Calculated properties

When CdHfN$_{2}$ in R$\bar{3}$m ((0001) plane strained biaxially by +1.6%) is calculated with HSE06, the calculated smallest direct gap is 3.282 eV, the energy relative to the unstrained cell is 9.062 meV/atom and the mean in-plane stress, positive in tension is 7.205 GPa.
When R-niobium pentoxide in C2/m (uniaxial [010] strain of -1%) is calculated with HSE06, the calculated band gap is 3.77 eV. As measured, Nb2O5 (phase not stated) has a band gap of 3.4 eV (n-type).
We ran HSE06 on Mg3La3Sc3CdIn2 in Imm2 and found that its volume is 26.6 Å³ per atom.
We ran r2SCAN on GaAl5As6 in P3m1 and found that its density is 3.959 g/cm³, its mean distance to the nearest neighbour is 2.457 Å, its lattice constant a is 4.014 Å, its lattice constant c is 19.66 Å and its mean distance from the As site to its 4 nearest neighbours is 2.458 Å.
We ran PBEsol on K$_{2}$CaGe$_{2}$S$_{4}$ in C2/m and found that its elastic Debye temperature is 252.9 K.
When LuIn in P4/mmm is calculated with HSE06, the volume is 25.2 Å³ per atom.
We ran HSE06 on MgSc$_{2}$Cd in P4/mmm (remark: without LO-TO splitting) and found that its highest zone-center phonon frequency is 275 cm⁻¹.
We ran HSEsol on Nb4Ir4Ga2BiSb in I-4 and found that its mean electron effective mass is 0.27 electron masses.